Calculated properties

## strontium-doped TiO2 anatase (2 Sr in place of titanium and 2 vacant oxygen sites in 8 formula units), space group P-1, lowest-energy configuration sampled, fully relaxed at zero pressure
r2SCAN+rVV10 results
remark: not checked against measurements; the anatase cell is probably only metastable; the anatase cell is partly reconstructed
average length of the bonds to titanium: 1.870 Å
shortest Ti bond length: 1.726 Å
effective coordination number of Ti: 4.5
max. Ti displacement from ideal site: 0.52 Å
average length of the bonds to strontium: 2.474 Å
shortest Sr bond length: 2.355 Å

## TiO2 in the α-PbO2 structure with 4 Ti replaced by Si in a cell of 8 formula units, stress-free P1 structure, one SQS configuration
r2SCAN+rVV10 results
remark: not checked against measurements; the α-PbO2-type cell's phonons weren't tested
average length of the bonds to titanium: 1.934 Å
effective coordination number of Ti: 5.7
average length of the bonds to silicon: 1.795 Å
effective coordination number of Si: 5.9

## 16-formula-unit anatase TiO2 cell containing 1 substitutional Al_Ti and 1 interstitial Li_i, most stable configuration found, fully relaxed cell, C2 symmetry
r2SCAN+rVV10 results
remark: not checked against measurements
average length of the bonds to titanium: 1.946 Å
shortest Ti bond length: 1.871 Å
effective coordination number of Ti: 5.9
max. Ti displacement from ideal site: 0.08 Å
average length of the bonds to aluminum: 1.909 Å
shortest Al bond length: 1.885 Å

## anatase-phase TiO2 with 1 Ti replaced by In and 1 O replaced by F in a cell of 8 formula units, lowest arrangement found, stress-free, space group Cmm2
r2SCAN+rVV10 results
remark: not checked against measurements
average length of the bonds to titanium: 1.936 Å
effective coordination number of Ti: 5.8
average length of the bonds to indium: 2.140 Å
effective coordination number of In: 5.6

## anatase-phase TiO2 with 1 Ti replaced by P and 1 O replaced by N in a cell of 8 formula units, most stable configuration found, fully relaxed cell, P1 symmetry
r2SCAN+rVV10 results
remark: not checked against measurements
average length of the bonds to titanium: 1.929 Å
shortest Ti bond length: 1.777 Å
effective coordination number of Ti: 5.4
max. Ti displacement from ideal site: 0.41 Å
average length of the bonds to phosphorus: 1.570 Å
shortest P bond length: 1.528 Å

## 16-formula-unit anatase TiO2 cell containing 1 substitutional Ba_Ti and 2 interstitial H_i, most stable configuration found, fully relaxed cell, C2 symmetry
r2SCAN+rVV10 results
remark: not checked against measurements
average length of the bonds to titanium: 1.940 Å
shortest Ti bond length: 1.789 Å
effective coordination number of Ti: 5.7
max. Ti displacement from ideal site: 0.29 Å
average length of the bonds to barium: 2.518 Å
shortest Ba bond length: 2.471 Å

## TiO2:Zr (rutile, 1 Zr_Ti in 8 f.u.), (101) epitaxy on MoO2, misfit fully accommodated elastically, film symmetry P1
r2SCAN+rVV10 results
remark: not checked against measurements; for one orientation of the dopants
average length of the bonds to titanium: 1.953 Å
shortest Ti bond length: 1.842 Å
effective coordination number of Ti: 5.4
max. Ti displacement from ideal site: 0.23 Å
average length of the bonds to zirconium: 2.094 Å
shortest Zr bond length: 2.057 Å

## superlattice of alternating rutile TiO2 and ZrO2 layers in the (101) orientation, fully relaxed P21/c cell, repeat of 2 + 1 cation layers
r2SCAN+rVV10 results
remark: not checked against measurements; the rutile cell can't hold a distortion that may lower it
average length of the bonds to titanium: 1.957 Å
shortest Ti bond length: 1.887 Å
effective coordination number of Ti: 5.8
max. Ti displacement from ideal site: 0.12 Å
average length of the bonds to zirconium: 2.086 Å
shortest Zr bond length: 2.066 Å

## TiO2 with a rutile-type crystal structure, (101)-oriented film under +1% biaxial strain, space group P1
r2SCAN+rVV10 results
remark: not checked against measurements; its symmetry isn't settled
average length of the bonds to titanium: 1.958 Å
shortest Ti bond length: 1.907 Å
effective coordination number of Ti: 5.9
max. Ti displacement from ideal site: 0.06 Å
max. O displacement from ideal site: 0.01 Å

## brookite-phase TiO2 with 1 of the Ti sites in 8 formula units occupied by Sn, P1 crystal, free of mechanical stress
r2SCAN+rVV10 results
remark: not checked against measurements; the brookite cell's phonons weren't tested
average length of the bonds to titanium: 1.945 Å
effective coordination number of Ti: 5.7
average length of the bonds to tin: 2.040 Å
effective coordination number of Sn: 6

## TiO2 (anatase, 8 f.u.) with Ti partially replaced by 1 Be and 2 Sb, most stable configuration found, fully relaxed cell, P1 symmetry
r2SCAN+rVV10 results
remark: not checked against measurements
average length of the bonds to titanium: 1.938 Å
effective coordination number of Ti: 5.6
average length of the bonds to antimony: 1.970 Å
effective coordination number of Sb: 5.9
average length of the bonds to beryllium: 1.572 Å
effective coordination number of Be: 3

## anatase-phase TiO2 with 1 Ti replaced by Sb and 1 O replaced by N in a cell of 8 formula units, stress-free Cm structure, most stable atomic arrangement found
r2SCAN+rVV10 results
remark: not checked against measurements
average length of the bonds to titanium: 1.952 Å
shortest Ti bond length: 1.863 Å
effective coordination number of Ti: 5.9
max. Ti displacement from ideal site: 0.10 Å
average length of the bonds to antimony: 1.987 Å
shortest Sb bond length: 1.952 Å

## α-PbO2-type TiO2 with 1 La for Ti and 1 F for O in 8 formula units, lowest arrangement found, stress-free, space group P1
r2SCAN+rVV10 results
remark: not checked against measurements; the α-PbO2-type cell is partly reconstructed; the α-PbO2-type cell's phonons weren't tested
average length of the bonds to titanium: 1.946 Å
effective coordination number of Ti: 5.5
average length of the bonds to lanthanum: 2.439 Å
effective coordination number of La: 7.4

## rutile TiO2, (101) film clamped to the lattice of MoO2, space group P1
r2SCAN+rVV10 results
remark: not checked against measurements
average length of the bonds to titanium: 1.951 Å
shortest Ti bond length: 1.852 Å
effective coordination number of Ti: 5.4
max. Ti displacement from ideal site: 0.18 Å
max. O displacement from ideal site: 0.08 Å

## brookite TiO2 with 2 substitutional Er_Ti and 1 V_O in 8 formula units, space group P-1, lowest-energy configuration sampled, fully relaxed at zero pressure
r2SCAN+rVV10 results
remark: not checked against measurements; the brookite cell is partly reconstructed; the brookite cell's phonons weren't tested
average length of the bonds to titanium: 1.915 Å
effective coordination number of Ti: 5.1
average length of the bonds to erbium: 2.262 Å
effective coordination number of Er: 6.8

## TiO2 with a rutile-type crystal structure, epitaxial (110) film with 25% of the strain needed to match IrO2, P42/mnm symmetry
r2SCAN+rVV10 results
remark: not checked against measurements; its symmetry isn't settled; one mode may be slightly unstable
average length of the bonds to titanium: 1.961 Å
shortest Ti bond length: 1.959 Å
effective coordination number of Ti: 6
max. Ti displacement from ideal site: 0.00 Å
max. O displacement from ideal site: 0.00 Å